Simulation summary

Calculations on a Zr–N defect pair (Zr_{Hf}–N_{i}) in monoclinic HfO2 (charge +2, spin 1/2, about C1 symmetry, nucleus: Hf with 7 O at 2.02 to 2.24 Å and 1 N at 2.59 Å, 2.59 Å from the atom with the most spin) with HSE06 (remark: the isotropic part lacks core polarization) yield an isotropic ¹⁷⁷Hf hyperfine coupling a of 11.3 MHz and an axial ¹⁷⁷Hf hyperfine coupling b (A∥ = a + 2b) of 0.84 MHz.